First-principles data

At the DFT (r2SCAN) level, the (100) surface of BaCoNiP2 in I-4m2 (5.7 Å film) shows a DOS within ~0.2 eV of EF of 0.378 states/eV per atom.
At the DFT (PBEsol) level, the (110) surface of CdSn3Te4 in P4/mmm (12.4 Å film) (remark: doubtful) shows a DOS within ~0.2 eV of EF of 0.201 states/eV per atom.
At the DFT (PBEsol) level, the (11-20) surface of CrB2 in R-3m (4.3 Å film) shows a DOS within ~0.2 eV of EF of 0.572 states/eV per atom.
According to PBEsol+SOC, orthorhombic FePd3Cu (001) in Cmcm (3.9-Å-thick slab) has a DOS within ~0.2 eV of EF of 0.946 states/eV per atom, a highest spin magnetic moment among all atomic sites of 3.263 Bohr magnetons and a highest atom-resolved orbital moment mL in absolute value of 0.068 Bohr magnetons.
According to DFT (PBEsol), cubic NbVMo2 in Fm-3m has a DOS within ~0.2 eV of EF of 0.664 states/eV per atom, a mean Fermi speed of 6.855 10⁵ m/s, a G_Hill of 82.54 GPa, a Hill Young's modulus EH of 221.7 GPa, an elastic tensor component C11 of 399.9 GPa and an elastic tensor component C12 of 152.6 GPa.
At the DFT (r2SCAN) level, cubic TiNb3 (110) in Fm-3m (18.4-Å-thick slab) (remark: doubtful) shows a DOS within ~0.2 eV of EF of 1.627 states/eV per atom.
At the DFT (r2SCAN) level, rhombohedral La4Zn2In (10-11) in R-3m (8.9-Å-thick slab) shows a DOS within ~0.2 eV of EF of 0.849 states/eV per atom.
At the rVV10 level, tetragonal NbRuRhAl in P4mm shows a DOS within ~0.2 eV of EF of 0.646 states/eV per atom and a mean Fermi speed of 4.065 10⁵ m/s.